{"formula": "K2MoO2S2", "sg": "C2/c", "case": "(001) surface, 8.2 Å film", "xc": "WC", "remark": "doubtful: it includes the strain energy of another functional's geometry", "surface energy γ [J m-2]": 0.15}
{"formula": "orthorhombic InGaBSb₃ (1 0 0)", "sg": "Imm2, No. 44", "case": "6.2 Å thick layer", "xc": "HSE06 hybrid DFT", "remark": "doubtful: it includes the strain energy of another functional's geometry", "surface energy γ [J m-2]": 0.53}
{"formula": "hexagonal BaAg₂ (112̄0)", "sg": "P6/mmm, No. 191", "case": "7.2 Å thick layer", "xc": "HSE06 hybrid DFT", "remark": "doubtful: it includes the strain energy of another functional's geometry", "surface energy γ [J m-2]": 0.57}
{"formula": "orthorhombic BaZn₂Al₅ (1 0 0)", "sg": "Immm, No. 71", "case": "4.2 Å thick layer", "xc": "HSE06 hybrid DFT", "remark": "doubtful: it includes the strain energy of another functional's geometry", "surface energy γ [J m-2]": 0.73}
{"formula": "monoclinic Sc₆SiSe₃S₂ (0 1 0)", "sg": "C2/m, No. 12", "case": "16.8 Å thick layer", "xc": "DFT-LDA", "remark": "doubtful: it includes the strain energy of another functional's geometry", "surface energy γ [J m-2]": 1.20}
{"formula": "trigonal Zr₂O (112̄0)", "sg": "P3̄m1, No. 164", "case": "6.5 Å thick layer", "xc": "SevenNet-l3i5 (machine-learned potential)", "surface energy γ [J m-2]": 0.86}
{"formula": "orthorhombic RhPt₅ (1 0 0)", "sg": "Cmmm, No. 65", "case": "5.8 Å thick layer", "xc": "HSE06 hybrid DFT", "remark": "doubtful: it includes the strain energy of another functional's geometry", "surface energy γ [J m-2]": 2.06}
{"formula": "Ni3C", "sg": "P6322", "case": "(11-20) surface, 6.8 Å film", "xc": "PET-OMat-S (machine-learned potential)", "surface energy γ [J m-2]": 2.26}
{"formula": "orthorhombic Ti₂Pt₃ (0 1 0)", "sg": "Cmcm, No. 63", "case": "9.5 Å thick layer", "xc": "MACE-MPA-0 (machine-learned potential)", "surface energy γ [J m-2]": 1.46}
{"formula": "monoclinic MgPb₄S₄Se (0 1 0)", "sg": "C2/m, No. 12", "case": "8.2 Å thick layer", "xc": "MACE-MPA-0 (machine-learned potential)", "surface energy γ [J m-2]": 0.20}
{"formula": "monoclinic CaMgCu (0 1 0)", "sg": "P2₁/c, No. 14", "case": "8.5 Å thick layer", "xc": "PET-MAD-S 1.6 (machine-learned potential)", "surface energy γ [J m-2]": 0.77}
{"formula": "In2PAs", "sg": "P-6m2", "case": "(11-20) surface, 9.7 Å film", "xc": "r2SCAN meta-GGA", "surface energy γ [J m-2]": 0.58}